Calculated properties

| formula | space group | method | states at the Fermi level [per eV per atom] |
|---|---|---|---|
| SrAu2Sn2 | C2/m | r2SCAN meta-GGA | 0.38 |
| Mg9Cu2Al3Si7 | P-6 | r2SCAN meta-GGA | 0.15 |
| Co7Al12 | P-1, no. 2 | r2SCAN meta-GGA | 0.32 |
| LiRhZnSn | F-43m, no. 216 | r2SCAN meta-GGA | 0.35 |
| Ag5TeO4 | C2/m, no. 12 | r2SCAN meta-GGA | 0.095 |
| Y4Mg3Au | P4/mmm, no. 123 | r2SCAN meta-GGA | 0.73 |
| Nb2V4C3S3 | C2/c, no. 15 | r2SCAN meta-GGA | 0.46 |
| Ba4AgAu3 | Pmm2, no. 25 | r2SCAN meta-GGA | 0.74 |